| formula | symmetry | case | functional | remark | result |
|---|---|---|---|---|---|
| Fe2NbZr3 | P4/mmm, No. 123 | - | DFT-PBEsol | - | atomic volume 16.8 A^3/atom |
| W8Al | Immm | - | SevenNet-0 (machine-learned potential) | - | bulk modulus B 287 GPa |
| OsF2I2 | Cmmm, No. 65 | - | r2SCAN+rVV10 | - | ρ_calc 6.841 g/cm³; nearest-neighbor distance averaged over all atoms 2.218 Å; lattice constant a 7.554 Å; unit cell dimension b 7.832 Å; c-axis length 3.955 Å; average Os-site bond length (2 nearest neighbors) 1.909 Å |
| In4CuAg | C2/m, No. 12 | - | r2SCAN+SOC | - | density of states N(E) averaged over approximately E_F ± 0.2 eV 0.355 states/eV per atom |
| GaPbPt4Y2 | P-3m1, No. 164 | - | PET-OMat-S (machine-learned potential) | without LO-TO splitting | ω_max(Γ) 161 cm^-1 |
| Mg2ZnSn3O6 | Cm | - | hybrid DFT (HSE06) | - | computed VBM–CBM gap 2.69 eV |
| MnCuCl3I | P1, No. 1 | - | r2SCANh | - | computed VBM–CBM gap 0.20 eV |
| alpha′-gallium(III) sulfide | Cc, No. 9 | shear strain of +3.38% between the [001] and [010] directions | DFT (r2SCAN) | - | m_e* 0.28 m_e |
| Pd2CoMn | C2/m, No. 12 | - | rVV10 | - | density of states N(E) averaged over approximately E_F ± 0.2 eV 1.002 states/eV per atom; mean magnitude of the group velocity on the Fermi surface 2.827 10⁵ m/s; DOS spin polarization near E_F -44.23 %; maximum spin magnetic moment on a single atom 3.516 μB |
| Mo4TaTi | Cmmm, No. 65 | - | DFT (r2SCAN) | - | lattice constant a 4.473 Å; unit cell dimension b 9.640 Å; c-axis length 4.469 Å; ρ_calc 10.56 g/cm³; nearest-neighbor distance averaged over all atoms 2.717 Å |
| V2ZnO | Cmcm | - | DFT (r2SCAN) | - | atomic volume 11.1 A^3/atom |
| Cd3Sn2CaO6 | P4mm, No. 99 | - | r2SCAN+D3(BJ) | - | atomic volume 18.3 A^3/atom |